Simulation summary

excess Pt atom in non-crystalline Ta75Si25, geometry-optimized from the largest cavities, site average by RPBE on r2SCAN geometries (remark: the same calculation in r2SCAN missed its lab check; a learned potential made the glass; single hops understate the barrier to diffusion) → barrier of the easiest single hop 0.83 eV, solution energy at the easiest hop's saddle (against bulk Pt) 0.75 eV
subsurface S_i in W(110), 1.8 S/nm², most stable site at a depth of 2.15–4.3 Å by rev-vdW-DF2 (remark: metastable, as a structure with a displaced host atom lies over 1 eV lower) → vibrational frequency of S in the fixed host (lowest of three modes) 301 cm⁻¹, vibrational frequency of S in the fixed host (middle of three modes) 385 cm⁻¹, vibrational frequency of S in the fixed host (highest of three modes) 680 cm⁻¹
zinc blende GeSi, substitutional vanadium on the Si site, an ordered alloy, charge -1, spin 1, about Td symmetry, nucleus: Si with 4 Ge at 2.39 to 2.40 Å, 7.87 Å from the atom with the most spin, mean of 12 alike by DD-PBE0 on HSE06 geometries (remark: the isotropic part lacks core polarization) → isotropic ²⁹Si hyperfine coupling a 0.66 MHz, axial ²⁹Si hyperfine coupling b (A∥ = a + 2b) 0.17 MHz
2H-MoTe2 in P63/mmc, Mg on Mo's site by r2SCAN+rVV10 with HSE06 band edges → transition level above valence band (0/-1) 0.37 eV, transition level below conduction band (0/-1) 0.82 eV, transition level above valence band (-1/-2) 0.85 eV, transition level below conduction band (-1/-2) 0.34 eV
gaseous TeHI, name: hydridoiodotellurium by binary-encounter-Bethe (BEB) theory on Hartree-Fock orbitals with an ωB97M-V threshold (remark: this method missed its lab check) → peak total electron-impact ionization cross section 11.1 Å²
Ag diffusion in Ir (bulk) by RPBE (remark: the same calculation in r2SCAN missed its lab check) → migration barrier of the pair of substitutional Ag and a vacancy on Ir sites 2.42 eV
PH2 on (110)-oriented tetragonal MoSi2 with a mixed Mo/Si terminating layer by optB88-vdW//rev-vdW-DF2 (remark: the same calculation in rev-vdW-DF2 missed its lab check) → formation energy (against PH3(g) and H2(g)) -1.14 eV
the product complex of the gas-phase protolysis InCl2I + HI → InClI2 + HCl, singlet by ωB97X-D3(BJ) → In-Cl distance (bond that the reaction breaks) 2.80 Å, In-Cl Mayer bond order (bond that the reaction breaks) 0.29, H-I distance (bond that the reaction breaks) 4.56 Å, H-I Mayer bond order (bond that the reaction breaks) 0.00, In-I distance (bond that the reaction forms) 2.60 Å, In-I Mayer bond order (bond that the reaction forms) 1.10
wurtzite Zn0.67Mg0.33O with Ca on 16.7% of the cation sites, stress-free, one quasi-random Zn24Mg16Ca8O48 cell, lowest unconstrained path found for polarization reversal in 48 formula units by r2SCAN+rVV10 (remark: not checked against measurements; its saddle is one of uniform reversal) → switching barrier 19.1 meV per formula unit
amorphous Nb2O5, reaction Nb-O + H2 → Nb-H + H-O of one molecule with one Nb-O bond, at one 1.88 Å bond picked for a low transition state and for a low product, with the attacked Nb bonded to 5 O, and the leaving O to 2 Nb at an angle of 99° to the bond, in the product by r2SCAN+rVV10 (remark: a learned potential made the glass; other bonds change too; reducing the cations instead may be far more favourable; the attacked bond doesn't fully break) → distance from the attacked Nb to the leaving O 2.10 Å, distance from the attacked Nb to the molecule's attacking H 1.84 Å, distance from the molecule's attacking H to the transferred H 2.23 Å, distance from the leaving O to the transferred H 1.01 Å
bixbyite In2O3 in #206, Zr–Zn complex (ZrIn–ZnIn), charge +1, spin 1/2, on the In site with 6 O at a mean 2.19 Å and the In site with 6 O at a mean 2.19 Å, about C1 symmetry, nucleus: In with 6 O at 2.12 to 2.26 Å, 2.26 Å from the atom with the most spin by DD-PBE0 on HSE06 geometries (remark: the isotropic part lacks core polarization) → isotropic ¹¹⁵In hyperfine coupling a -60.1 MHz, axial ¹¹⁵In hyperfine coupling b (A∥ = a + 2b) -2.29 MHz
HfO4Zr in #7, vacancy–Y complex (VO–YZr), polar orthorhombic phase, Hf and Zr in alternate (001) planes, charge +2, spin 1/2, on the O site with 1 Hf and 2 Zr at a mean 2.11 Å, about C1 symmetry, nucleus: Zr with 7 O at 2.02 to 2.27 Å, 3.07 Å from the atom with the most spin by PBEsol on HSE06 geometries (remark: the isotropic part is numerically unsure by about 3 MHz; the isotropic part lacks core polarization) → isotropic ⁹¹Zr hyperfine coupling a 2.71 MHz
HfO2 in the tetragonal P42/nmc phase with 6.25% titanium substitution on the cation sublattice, coherent with the (111) plane of the polar phase at -2% biaxial strain, in its own most stable orientation, one SQS supercell (Hf30Ti2O64) by r2SCAN+rVV10 (remark: the tetragonal cell is distorted, and is tetragonal only on average) → mean bond length of Ti 1.943 Å
hydroxylated rutile SnO2(110), with 4.7 terminal OH and 4.7 bridging OH per nm², N atom (in C2H8NOSn; bonded to H, 2 C and Sn; donating an H bond to O) of the adsorbed product of the step (O)2Sn(NMe2)2* + H2O → (O)2Sn(NMe2)(OH)* + HNMe2 (earlier: Sn(NMe2)4 binds at O-H and loses NMe2 as HNMe2, then the grafted group loses NMe2 as HNMe2 to another O-H), coverage 0.78 per nm² by PBEsol ΔSCF on r2SCAN+rVV10 geometries (remark: not checked against measurements; one NMe2 had taken a further hydrogen beforehand, which the equation doesn't show; the product may have lower forms) → core-level N 1s binding-energy shift (relative to N bonded to 2 C and Sn in gaseous Sn(NMe2)4) 2.04 eV
monoclinic ZrO2 in P21/c, Ge on Zr's site next to Si on Zr's site, charge -2, C1 symmetry, local vibrational mode: the 2nd highest of 3 by PBEsol at r2SCAN's lattice (remark: its lab check passed, but had no case like this; the structure may be metastable in r2SCAN) → harmonic wavenumber 877 cm-1
gaseous Os(C10H22N2)O2 (C10H22N2 has SMILES CC(C)(C)[N-]CC[N-]C(C)(C)C), from the crystal with space group Pbcn, 4 formula units per primitive cell by rev-vdW-DF2 → dipole moment 4.81 D, lowest harmonic wavenumber 28 cm-1, mean Os-O bond length 1.743 Å, mean Os-N bond length 1.905 Å
BSG oxide with a 4:15 B-to-Si atomic ratio (simulation cell Si30B8O72), one H2O molecule, lowest-energy site in one cell, centered 2.06 Å from the nearest atom of the pristine glass, shortest contact O–B 1.70 Å by r2SCAN+rVV10 (remark: not checked against measurements; the glass is a bond-switching model) → solution energy (from the free gas, negative if bound) -0.59 eV, zero-point correction to the solution energy 0.15 eV
wurtzite GaN in P63mc, B on Ga's site next to interstitial Ga, charge +1, Cs symmetry, local vibrational mode: the 2nd highest of 2, in a phonon gap by r2SCAN (remark: its lab check passed, but had no case like this) → isotope shift of the harmonic wavenumber (¹⁰B in place of ¹¹B at the defect's B) 5.9 cm-1, isotope shift of the harmonic wavenumber (¹⁵N in place of ¹⁴N at an N 1.27 Å from the defect's B) -8.2 cm-1
the reaction HCHO* → HCO* + H* on Mo(110) precovered with 1.8 CH2CHCHCH2 per nm², 1.12 nm² cell by harmonic transition-state theory on rev-vdW-DF2 (remark: this method missed its lab check on clean surfaces' barriers; the layer has a lower arrangement that the search missed; any barrier to entering the layer is left out) → log10 of the reaction probability per collision from the gas (300 °C, if the layer doesn't block it) 0.0
ferroelectric orthorhombic HfO2, substitutional In on the Hf site (InHf), spin state with total moment 2 μB for defect charge +1 and 1 μB for defect charge 0 by HISS (remark: the same atoms are lower as another defect; such values missed their lab check) → vertical emission energy if radiative (electron capture at charge +1) 4.51 eV, vertical photoionization energy (hole release from charge +1) 2.46 eV
an NbOI2-type monolayer of NbOClI (Cl and I on alternate bridges, with the metals paired across Cl), lowest form kept from a search in a 1×2 cell, on the polar form's lattice, space group Pm by r2SCAN+rVV10 (remark: not checked against measurements; only roughly relaxed, and may have returned to the polar or another known form) → energy relative to the polar form 2 meV per 8-atom cell, magnitude of the electrostatic potential step across it 0.00 V, thickness between its outer atomic planes 3.92 Å
bare Rh(111) substrate, ordered monolayer of the amine C18H39N (R-NH2 → RNH2*, R = octadecyl), areal density 5.36 nm⁻², 1-molecule supercell by optB88-vdW on rev-vdW-DF2 geometries (remark: not checked against measurements) → reaction energy per molecule (from the uncoated surface and the gas, negative if favourable) -2.94 eV
TiSi2 in Fddd, Ca on Si's site, rich limits set by the pure elements or spontaneous vacancies, ignoring other compounds by r2SCAN (remark: not checked against measurements) → solution energy (Ti-rich, Ca from bulk Ca) 2.24 eV, solution energy (Si-rich, Ca from bulk Ca) 3.03 eV
zinc blende InP in #216, V_In-mediated Zr_In diffusion, path: the lowest for long-range travel, charge -2 by r2SCAN (remark: this method missed its lab check) → migration barrier at a hydrostatic volume change of -1.5% 1.639 eV, migration barrier at a hydrostatic volume change of +1.5% 1.624 eV, migration barrier at -2% biaxial strain in the (001) plane in the most favourable orientation 1.503 eV, migration barrier at +2% biaxial strain in the (001) plane in the most favourable orientation 1.480 eV, migration barrier at -1% strain under uniaxial stress along [110] in the most favourable orientation 1.583 eV, migration barrier at +1% strain under uniaxial stress along [110] in the most favourable orientation 1.601 eV